Simulation summary

amorphous Al₂O₃ with 7.2 OH/nm², reaction Mo(cht)(CO)3 → Mo(cht)(CO)2* + CO (Mo(cht)(CO)3 = tricarbonyl(cycloheptatriene)molybdenum) at a full inhibitor layer of aniline (bound by aniline + OH* → C6H6N* + H2O; 4.5 per nm²), less one molecule per cell,, 1.11 nm² supercell, gas pressure 10 Pa
functional: transition-state theory on optB88-vdW//r²SCAN+rVV10
remark: not checked against measurements; from a constrained structure, not a true saddle; one patch of a glass that a learned potential made; the slab has a lower form; with estimated vibrations
log10 of the rate constant from the adsorbed state in s⁻¹ at 250 °C: -34.1